First-principles data

hexagonal BN, defect pair of carbon replacing boron and a boron vacancy (C_B–V_B), at the measured lattice, charge -1, spin 1/2, about Cs symmetry, nucleus: B with 3 N at 1.40 to 1.49 Å, 3.75 Å from the atom with the most spin
functional: r2SCAN on HSE06 geometries
remark: in a test radical the isotropic part was over 25% off the all-electron value
isotropic component of the boron-11 hyperfine interaction: 6.89 MHz
A_dip(¹¹B) (A∥ = A_iso + 2A_dip): 5.08 MHz